Compound	Space group	Theory	Energy above hull [meV/atom]	Cohesive energy [eV/atom]	Density [g/cm³]	Formation energy with spin-orbit coupling [eV/atom]
Ac5RbTe8	No. 82	r2SCAN+rVV10	0.0	4.75	7.36	-1.881